RaPtO3 (P63mc, hexagonal) | r2SCAN | mass density 9.50 g cm⁻³ | formation energy ΔE_cp relative to the most competing phases -90 meV per atom | E_coh per atom 4.80 eV/atom
FeVO2F4 (Pc, monoclinic) | PBE | mass density 3.23 g cm⁻³ | E_coh per atom 4.94 eV/atom
Ni6GaSi2 (P-62m, hexagonal) | r2SCAN | mass density 8.06 g cm⁻³ | formation energy ΔE_cp relative to the most competing phases 47 meV per atom | E_coh per atom 4.88 eV/atom | density of states at the Fermi energy 0.51 per eV per atom
Cs3BiF6 (P21/c, monoclinic) | r2SCAN | mass density 4.83 g cm⁻³ | E_coh per atom 3.79 eV/atom
TlReO4 (I41/amd, tetragonal) | r2SCAN | mass density 6.59 g cm⁻³ | E_coh per atom 5.08 eV/atom; vs measured: TlReO4 (phase not stated): density 6.89 g/cm³
KPdCrF6 (P42/mmc, tetragonal) | r2SCAN+U | mass density 3.83 g cm⁻³ | formation energy ΔE_cp relative to the most competing phases 32 meV per atom
ScNi2Si2 (I4/mmm) | r2SCAN | mass density 5.29 g cm⁻³ | formation energy ΔE_cp relative to the most competing phases -47 meV per atom | E_coh per atom 5.34 eV/atom | density of states at the Fermi energy 0.68 per eV per atom
RbSb2O3Br (Fmm2, orthorhombic) | r2SCAN | mass density 4.30 g cm⁻³ | formation energy ΔE_cp relative to the most competing phases 16 meV per atom | E_coh per atom 3.80 eV/atom